Simulation summary

When NiPd2Pt2 [#139] is calculated with r²SCAN, the density of states at the Fermi level with spin-orbit coupling is 0.94 per eV per atom.
When YbNiGa4 [#63] is calculated with r²SCAN, the density of states at the Fermi level with spin-orbit coupling is 0.50 per eV per atom.
We ran r²SCAN on Hf4AuC2As [#187] and found that its density of states at the Fermi level with spin-orbit coupling is 0.41 per eV per atom.
When Hf4TiRh5 [#123] is calculated with r²SCAN, the density of states at the Fermi level with spin-orbit coupling is 0.88 per eV per atom and the atomization energy per atom with SOC is 6.36 eV per atom.
When HfPd2Cu [I4/mmm] is calculated with r²SCAN, the density of states at the Fermi level with spin-orbit coupling is 0.37 per eV per atom.
We ran r²SCAN on Y5IrAg4 [P4/mmm] and found that its density of states at the Fermi level with spin-orbit coupling is 0.66 per eV per atom.
When TiPdPtCu [F-43m] is calculated with r²SCAN, the density of states at the Fermi level with spin-orbit coupling is 0.56 per eV per atom.
When Ca4BiAsN [#107] is calculated with r²SCAN+rVV10, the density of states at the Fermi level with spin-orbit coupling is 0.44 per eV per atom.
We ran r²SCAN+rVV10 on La4GaBiN [#63] and found that its density of states at the Fermi level with spin-orbit coupling is 0.69 per eV per atom.
We ran r²SCAN on Sc3AuN [#167] and found that its density of states at the Fermi level with spin-orbit coupling is 0.78 per eV per atom.
When Sr5Bi3O12 [#2] is calculated with r²SCAN, the density of states at the Fermi level with spin-orbit coupling is 0.14 per eV per atom.
We ran r²SCAN+rVV10 on IrCl4F6 [#14] and found that its density of states at the Fermi level with spin-orbit coupling is 0.53 per eV per atom and its atomization energy per atom with SOC is 2.70 eV per atom.
We ran r²SCAN on Au6AlGe2 [C2/m] and found that its density of states at the Fermi level with spin-orbit coupling is 0.33 per eV per atom.
We ran r²SCAN+rVV10 on ZrSnSe2 [#166] and found that its density of states at the Fermi level with spin-orbit coupling is 0.49 per eV per atom.
We ran r²SCAN on Y5HfRh6 [#71] and found that its density of states at the Fermi level with spin-orbit coupling is 0.52 per eV per atom and its atomization energy per atom with SOC is 5.71 eV per atom.
When ZrNb3Sn2C2 [#156] is calculated with r²SCAN, the density of states at the Fermi level with spin-orbit coupling is 0.51 per eV per atom.
When Ti6TaCo5 [#71] is calculated with r²SCAN, the density of states at the Fermi level with spin-orbit coupling is 0.58 per eV per atom and the atomization energy per atom with SOC is 5.13 eV per atom.
We ran r²SCAN+rVV10 on La5BiAs4 [#139] and found that its density of states at the Fermi level with spin-orbit coupling is 0.09 per eV per atom.
We ran r²SCAN on Ca6IrZn2 [#14] and found that its density of states at the Fermi level with spin-orbit coupling is 0.64 per eV per atom and its atomization energy per atom with SOC is 2.61 eV per atom.
When Mn3Pd5Sn2 [#166] is calculated with r²SCAN, the density of states at the Fermi level with spin-orbit coupling is 0.41 per eV per atom.
We ran r²SCAN on VCoNiPt [#47] and found that its density of states at the Fermi level with spin-orbit coupling is 0.74 per eV per atom and its atomization energy per atom with SOC is 5.03 eV per atom.
When BaSnAs2 [I4/mcm] is calculated with r²SCAN+rVV10, the density of states at the Fermi level with spin-orbit coupling is 0.02 per eV per atom.
When La2Ir3ZnGe4 [#115] is calculated with r²SCAN, the density of states at the Fermi level with spin-orbit coupling is 0.59 per eV per atom.
We ran r²SCAN on WFe2Pt3 [P4/mmm] and found that its density of states at the Fermi level with spin-orbit coupling is 0.47 per eV per atom and its atomization energy per atom with SOC is 5.66 eV per atom.